DFT results

[r2SCAN+rVV10] SnTeSe4 (P2/m), 300 K: κ_L ∥ a (within one 100 nm grain) = 3.2 W m⁻¹ K⁻¹, κ_L along b in a single 100 nm grain = 3.9 W m⁻¹ K⁻¹, c-axis κ_ph within one 100 nm crystallite = 0.89 W m⁻¹ K⁻¹